{"compound": "alpha′-CoFe(110) surface", "system": "4.0 Å thin film", "method": "GGA-PBEsol", "total magnetic moment per atom [μ_B/atom]": 2.25}
{"compound": "NiPS3", "space_group": "C2/m, #12", "system": "two-dimensional (2D) nanosheet, 1 monolayer", "method": "r²SCAN", "remark": "not the ground state", "total magnetic moment per atom [μ_B/atom]": 0.40}